DFT results

Formula  Case  Method  Remark  In 3d chemical shift in binding energy, referenced to the average of all In sites in the defect-free film [eV]
non-crystalline In–Ga–Zn oxide with [In]:[Ga]:[Zn] = 3:1:2  In atom (neighbours O at 2.07, 2.08, 2.13, 2.20, 2.30 and 2.57 Å; nearest metal Ga at 3.34 Å; 2.49 Å from the defect) at interstitial H (charge +1; as a hydroxyl; nearest metals Zn at 2.4 Å, In at 2.5 Å, In at 2.7 Å, Ga at 3.0 Å and In at 3.0 Å)  LAK ΔSCF on r2SCAN geometries  not checked against measurements; a learned potential made the glass; without the cell's charged background, about 0.2 eV higher per unit of positive charge  -0.06